{"formula": "baddeleyite (zirconia)", "case": "point defect Pt_Zr, charge -3, spin 1/2, about C1 symmetry, nucleus: O with 2 Zr at 1.98 to 2.09 Å and 1 Pt at 2.02 Å, 2.02 Å from the atom with the most spin", "xc": "DD-PBE0 on HSE06 geometries", "remark": "this charge is never the stable one", "isotropic ¹⁷O hyperfine coupling a [MHz]": -22.2, "axial ¹⁷O hyperfine coupling b (A∥ = a + 2b) [MHz]": -2.58, "quadrupole coupling eQVzz/h of ¹⁷O [MHz]": -3.66, "net spin on the atom (in its Voronoi cell) [electrons]": 0.018}
{"formula": "interstitial O in amorphous InGaZnO4 of low density (4.75 g/cm³)", "case": "at a site where it rests at charge 0 as a peroxide ion, with O bonded to Ga at 1.90 Å, In at 2.28 Å, and O bonded to Zn at 2.15 Å, In at 2.25 Å, In at 2.26 Å", "xc": "HSE06 hybrid DFT", "remark": "a learned potential made the glass; not checked against measurements, and a related check on crystals missed; a single hole may be bound too weakly; one site in one model; includes a lasting rearrangement of the glass; a lower form of another sort isn't counted", "transition level below conduction band (-1/-2) [eV]": 1.87, "transition level above valence band (-1/-2) [eV]": 0.74}
{"formula": "SiF3-SiH3 + CH3CO3H + HF in water, oxidation at the Si-Si bond (cluster model of silicon)", "case": "stepwise oxidation mechanism, with 3 additional explicit waters, etchant as a preformed complex at 1 M", "xc": "ωB97M-V/SMD//B3LYP-D4", "remark": "this method missed its lab check", "electronic energy of the reactant complex relative to the separated reactants [kJ/mol]": -27.2, "electronic energy of the first transition state relative to the separated reactants (Si-O forms and 3 H transfers) [kJ/mol]": -13.8, "electronic energy of the intermediate relative to the separated reactants (adduct) [kJ/mol]": -33.8, "electronic energy of the second transition state relative to the separated reactants (Si-O forms, Si-Si breaks and O-O breaks) [kJ/mol]": -5.2, "electronic energy of the product complex relative to the separated reactants [kJ/mol]": -621.8}
{"formula": "gas-phase protolysis Co(acac)2 + H2O2 → Co(acac)(OOH) + Hacac", "case": "Hacac: acetylacetone (enol), acac: acetylacetonate", "xc": "ωB97M-V//ωB97X-D3(BJ)", "remark": "this method missed its lab check on transition metals' reaction enthalpies", "reaction enthalpy at 298 K [kJ/mol]": 102.0, "Gibbs energy of reaction at 100 °C and 1 bar [kJ/mol]": 86.9, "Gibbs energy of reaction at 200 °C and 1 bar [kJ/mol]": 82.8, "Gibbs energy of reaction at 300 °C and 1 bar [kJ/mol]": 78.6, "Gibbs energy of reaction at 400 °C and 1 bar [kJ/mol]": 74.5}
{"formula": "hydrogen-free silicon oxycarbide glass with 9 atomic percent carbon (simulated as Si42C10O64)", "case": "reaction Si-O + CH3OH → Si-OCH3 + H-O of one molecule with one Si-O bond, molecule alongside, prior to cleavage of one 1.67 Å bond chosen for its low-lying saddle point, between the attacked Si (bonded to 4 O) and the leaving O (bonded to 2 Si, angle at O 133°)", "xc": "r2SCAN+rVV10", "remark": "the glass is a bond-switching model; other bonds change too", "distance from the attacked Si to the leaving O [Å]": 1.67, "distance from the attacked Si to the molecule's O [Å]": 5.41, "distance from the molecule's O to the transferred H [Å]": 0.97, "distance from the leaving O to the transferred H [Å]": 4.77}
{"formula": "hydroxylated (-111) face of monoclinic-phase HfO2 bearing 2.3 terminal and 2.3 bridging OH groups per square nanometer", "case": "V atom (in Cl2OV; bonded to O and 2 Cl, and to 2 O of the surface) of the adsorbed product of the step O-H* + VOCl3 → O-VOCl2* + HCl, adsorbed at a surface density of 0.76 × 10¹⁴ per cm²", "xc": "r2SCAN+rVV10", "remark": "the product may have lower forms", "bond length V-O [Å]": 1.66, "shortest bond length V-Cl [Å]": 2.19, "longest bond length V-Cl [Å]": 2.35, "shortest bond length V-O (to the surface) [Å]": 1.68, "longest bond length V-O (to the surface) [Å]": 1.99, "height above the adsorbate-free surface's top heavy atom [Å]": 0.6}
{"formula": "the reaction AlH(CH3)2I* → Al(CH3)2I* + H* on Al/Cu-terminated η2-CuAl(001) (axes b < c < a)", "xc": "harmonic transition-state theory on RPBE//rev-vdW-DF2", "remark": "the barrier may be too low, as DFT didn't follow the whole path", "log10 of the forward rate constant in s⁻¹ (200 °C)": 2.3, "log10 of the forward rate constant in s⁻¹ (300 °C)": 4.0, "log10 of the forward rate constant in s⁻¹ (400 °C)": 5.2, "log10 of the backward rate constant in s⁻¹ (300 °C, per site at unit coverages)": 6.0}
{"formula": "beta-silicon carbide", "case": "point defect Mn_Si, 3C polytype, charge +1, spin 1, about Td symmetry, nucleus: Si with 4 C at 1.88 to 1.89 Å, 5.34 Å from the atom with the most spin, mean of 12 alike", "xc": "DD-PBE0 on HSE06 geometries", "remark": "may be spin-contaminated", "net spin on the atom (in its Voronoi cell) [electrons]": 0.000}